Simulation summary

Within r2SCAN, an O atom (bonded to 1 In, 1 Ga and 1 Zn; 2.57 Å from the defect) at an O vacancy holding one H (charge -1; as H on metal; the missing O was bonded to 2 In and 2 Zn; nearest metals Zn at 1.7 Å, Zn at 1.9 Å, In at 2.7 Å, In at 2.7 Å and Ga at 3.2 Å) in amorphous InGaZnO4 generated with a cooling rate of 270 K/ps (remark: such values missed their lab check; a learned potential made the glass; metals trap two of the electrons, and in HSE06 such forms are almost never as stable as charge +1; includes a lasting rearrangement of the glass) is found to have a ¹⁷O QCC (C_Q) of -3.35 MHz and an EFG asymmetry parameter η of 0.82.